First-principles data

Compound; Case; Method; Remark; Core-level Li 1s binding-energy shift (relative to Li on Ga's site at charge -2) [eV]
monoclinic gallium sesquioxide; Li dopant on a Ga site adjacent to a Li dopant on a Ga site, charge 0, on the Ga site with 4 O at 1.84 to 1.87 Å, atom: Li with 4 O at 1.85 to 2.05 Å, part of the defect; HSE06 ΔSCF on r2SCAN geometries; such values missed their lab check, which had only other elements; 1.29